First-principles data

| Formula | Space group | Theory | Remark | Energy of mixing ΔE_mix (reference states: MgZnO₂ and MgZnSe₂, both in space group P-6m2) [meV per atom] |
|---|---|---|---|---|
| Mg₃OSe₅Zn₃ | R32, No. 155 | MACE-MPA-0+D3(BJ) (machine-learned potential) | doubtful: the cell and its end members may not have kept one structure | 117.6 |